We ran r²SCAN+rVV10 on a surface Ga atom (bonded to 5 O; 1.7 Å below the adsorbate-free surface's top heavy atom) beside reacted SiHMe3 (split into C3H9Si (on O) and H (on Ga)) on clean β-Ga2O3(010) surface (coverage 0.73 per nm²) (remark: the surface is metastable, as it has a lower form; other products may be lower) and found that its Ga-O bond length (min) is 1.86 Å and its longest Ga–O bond length is 2.10 Å.